{"formula": "Ga2CS", "sg": "P-4m2", "xc": "r2SCAN", "orientationally averaged effective hole mass (harmonic average) [m_0]": 0.333}
{"formula": "tetragonal NaBaBi", "sg": "P4/nmm", "xc": "r2SCAN", "orientationally averaged effective hole mass (harmonic average) [m_0]": 0.287}
{"formula": "AgCuGa2SeSTe2", "sg": "P1", "xc": "PBEsol", "remark": "doubtful: the gap is so narrow that the bands may be inverted", "orientationally averaged effective hole mass (harmonic average) [m_0]": 0.108}
{"formula": "Cs2Rb2BeAsP", "sg": "R3m", "xc": "BEEF-vdW", "orientationally averaged effective hole mass (harmonic average) [m_0]": 1.603, "shear modulus (VRH average) [GPa]": 5.28, "E_VRH [GPa]": 13.94, "highest Γ-point phonon frequency of the simulation cell [cm^-1]": 791.8, "E_mix (ref. Cs2Rb2BeP2 and Cs2Rb2BeAs2, both R-3m) [meV/atom]": 0.436, "ν_VRH": 0.321}